Computed values

(100)-oriented Na2CdSnS4 surface [I-4, No. 82], 6.4 Å thick by sX-LDA => calculated E_gap 2.67 eV
(10-10)-oriented ScTi2Zn6 surface [P6/mmm, No. 191], 12.7 Å thick by OFR2 => work function Φ 4.52 eV
(010)-oriented TiMo3 surface [Immm, No. 71], 4.4 Å thick by PBEsol => work function Φ 4.48 eV
ordered Hf2.5Zr0.5N2O3 [Cm, No. 8], neutral hafnium-site vacancy (site 4 of 5), 32-atom simulation cell by r2SCAN+D3(BJ)-ATM => calculated largest energy gap near the Fermi level 2.219 eV, calculated ε(lowest unoccupied) − ε(highest occupied) 0.289 eV